GGA-PBEsol predicts that the point defect Ru_{Ga} (site 2 of 2) in CaGa4O7 in C2/c (on 1 of 16 sublattice sites) (remark: doubtful: differences from other cells or methods may come from unequal k-meshes, smearings or other settings) has a max. atomic spin moment m_s of 0.562 Bohr magnetons. r²SCAN gives the point defect Ge_{N} (4-fold site) in LaTaN2O in Fmm2 (on 1 of 12 sublattice sites) a calculated energy gap between occupied and unoccupied states of 0.000 eV. MACE-MPA-0 (machine-learned potential) gives Ag substituting for Cu in CuAl5 in P-3m1 (1 in 4) a substitution energy E_sub of 0.2 eV. rMS-RPBEl predicts that a (001)-oriented SnGe2 surface in C2/m (slab thickness 8.2 Å, H-passivated) (remark: doubtful: it includes the strain energy of another functional's geometry) has a surface energy γ relative to the bulk crystal and gas-phase H2 of 0.316 J m⁻².